DFT results

When O vacancy in the vicinity of the a-Al2O3/a-ZrO2 interface (1.1 Å deep in the a-Al2O3 layer measured from interface 2, bonded to 2 Al and 1 Zr) is calculated with HSE06 (remark: one site in one model; a lower structure may be missing; this method missed its lab check), the ε(+2/0) − E_VBM, a-ZrO2 is 3.95 eV, the CTL (+2/0) depth below the a-ZrO2 CBM is 1.12 eV, the ε(+2/0) − E_VBM, a-Al2O3 is 3.59 eV and the CTL (+2/0) depth below the a-Al2O3 CBM is 1.85 eV.